Calculated properties

When intermetallic PdAu (space group I4_1/amd) is calculated with DFT-r2SCAN, the shear modulus is 47 GPa and the Young's modulus is 129 GPa. We ran DFT-r2SCAN on lithium strontium germanate (space group I-42m) and found that its bulk modulus is 92 GPa. When GaGeO3 (space group P-31m) is calculated with full matrix elements in PBEsol, on HSE06's bands, the electron mobility from full matrix elements is 240 cm²/(V s). When Ho3GaTe2 (holmium gallium telluride) (space group Immm) is calculated with DFT-HSE06 (remark: 4f levels left out), the calculated band gap is 0.0 eV.